The V_Zn defect in monoclinic ZnTi(BO3)2 in P2_1/c, no. 14 (in the growth that favours it most) was studied in r2SCAN with HSE06 band edges, where its formation energy for EF in the middle of the band gap equals 1.73 eV.
The Se_S defect in ottemannite Sn2S3 (site 4c at 0.28 0.25 0.71, in the growth that favours it most) was studied in r2SCAN+rVV10 with HSE06 band edges, where its formation energy for EF in the middle of the band gap equals 0.05 eV.
Within r2SCAN with HSE06 band edges, the O_i defect in monoclinic CaH2P2O7 in C2/c, no. 15 (in the growth that favours it most) is found to have a formation energy for EF in the middle of the band gap of 1.80 eV.
The As_i defect in CuAu-ordered In0.5Al0.5As in P-4m2, no. 115 (in the growth that favours it most) was studied in r2SCAN+rVV10 with HSE06 band edges, where its formation energy for EF in the middle of the band gap equals 3.08 eV.
Within r2SCAN with HSE06 band edges, Li on Zn's site in YZnAsO in P4/nmm (in the growth that favours it most) is found to have a formation energy for EF in the middle of the band gap of -0.39 eV.
Within r2SCAN+rVV10 with HSE06 band edges, the O_S defect in monoclinic Sb2AsS2 in C2/m, no. 12 (site 4i at 0.4 0 0.07, in the growth that favours it most) (remark: further charges may be stable) is found to have a formation energy for EF in the middle of the band gap of 0.48 eV.
N on O's site in KNa2BO3 in Pmmn (site 4f at 0.54 0.25 0.66, in the growth that favours it most) was studied in r2SCAN with HSE06 band edges, where its formation energy for EF in the middle of the band gap equals 1.44 eV.
Br on Se's site in AgScSe2 in P-3m1 (in the growth that favours it most) was studied in r2SCAN with HSE06 band edges, where its formation energy for EF in the middle of the band gap equals 0.87 eV.